Computed values

Within DFT (LDA), ZnCuO$_{2}$ [P3m1, no. 156] is found to have a mean density of states in a window of roughly ±0.4 eV centred on E$_{F}$ of 0.648 states/eV per atom and a maximum local spin moment of 0.000 μB.
CoNb [Pm-3m, no. 221] was studied in LDA (VWN), where its mean density of states in a window of roughly ±0.4 eV centred on E$_{F}$ equals 1.405 states/eV per atom and its maximum local spin moment equals 0.841 μB.
RuW [P4/mmm, no. 123] was studied in LDA+SOC, where its mean density of states in a window of roughly ±0.4 eV centred on E$_{F}$ equals 0.919 states/eV per atom.
Ti$_{4}$NbZr$_{3}$Si$_{8}$ [Pmm2, no. 25] (+0.8% biaxial strain in the (001) plane) was studied in DFT-PBEsol, where its mean density of states in a window of roughly ±0.4 eV centred on E$_{F}$ equals 0.577 states/eV per atom.
Within revPBE, Na$_{5}$In$_{3}$O$_{4}$ [Pmm2, no. 25] (-1% uniaxial strain along [010]) is found to have a mean density of states in a window of roughly ±0.4 eV centred on E$_{F}$ of 0.124 states/eV per atom, a total energy per atom referenced to zero strain of 0.222 meV/atom and a longitudinal stress in uniaxial tension (+) or compression (−) of -0.384 GPa.
Within DFT-r2SCAN, Mo$_{5}$TaN$_{6}$ [P3m1, no. 156] is found to have a mean density of states in a window of roughly ±0.4 eV centred on E$_{F}$ of 0.680 states/eV per atom.
Within DFT-PBE, Ni$_{2}$CoMn [Pmmm, no. 47] is found to have a mean density of states in a window of roughly ±0.4 eV centred on E$_{F}$ of 1.258 states/eV per atom and a maximum local spin moment of 3.100 μB.
Within DFT-PBE, VMo2C3 [P-6m2] is found to have a mean density of states in a window of roughly ±0.4 eV centred on E$_{F}$ of 0.485 states/eV per atom.
Within DFT-PBE, TaWS4 [Cm] (+1.2% uniaxial strain along [100]) (remark: doubtful: the average over energy may be far from the value at the Fermi level itself, and can even change the other way) is found to have a mean density of states in a window of roughly ±0.4 eV centred on E$_{F}$ of 0.317 states/eV per atom.
Tl4AgInH8 [Cmmm] was studied in DFT-PBE, where its mean density of states in a window of roughly ±0.4 eV centred on E$_{F}$ equals 0.210 states/eV per atom.
RuV3O8 [Cmmm] (-0.5% uniaxial strain along [001]) was studied in DFT-PBE (remark: doubtful), where its mean density of states in a window of roughly ±0.4 eV centred on E$_{F}$ equals 0.542 states/eV per atom, its spin polarisation in the vicinity of the Fermi level equals 48.26 %, its maximum local spin moment equals 0.608 μB, its total energy per atom referenced to zero strain equals 0.191 meV/atom and its longitudinal stress in uniaxial tension (+) or compression (−) equals -1.072 GPa.
PdSe2 [Pa-3] was studied in rVV10, where its mean density of states in a window of roughly ±0.4 eV centred on E$_{F}$ equals 0.580 states/eV per atom, its polycrystalline shear modulus in the Voigt-Reuss-Hill approximation equals 16.96 GPa, its E$_{VRH}$ equals 47.62 GPa, its C$_{11}$ equals 97.12 GPa, its C$_{12}$ equals 75.18 GPa and its C$_{44}$ equals 22.72 GPa.
W6MoN7 [Cm] (-0.5% uniaxial strain along [010]) was studied in DFT-PBE, where its mean density of states in a window of roughly ±0.4 eV centred on E$_{F}$ equals 0.527 states/eV per atom, its total energy per atom referenced to zero strain equals 0.409 meV/atom and its longitudinal stress in uniaxial tension (+) or compression (−) equals -2.619 GPa.
Within DFT-PBEsol, MoW$_{2}$S$_{9}$ [Cmmm, no. 65] (at 0.5 GPa) is found to have a mean density of states in a window of roughly ±0.4 eV centred on E$_{F}$ of 0.593 states/eV per atom.
Al$_{8}$Cu$_{3}$Ir [C222, no. 21] (+3% biaxial strain in the (010) plane) was studied in DFT-r2SCAN, where its mean density of states in a window of roughly ±0.4 eV centred on E$_{F}$ equals 0.371 states/eV per atom and its average in-plane stress (σ$_{xx}$ + σ$_{yy}$)/2 (tensile > 0) equals 5.129 GPa.
Within WC, NbVW2 [P2/m] (P2/m order with 50% unlike pairs) is found to have a mean density of states in a window of roughly ±0.4 eV centred on E$_{F}$ of 0.782 states/eV per atom.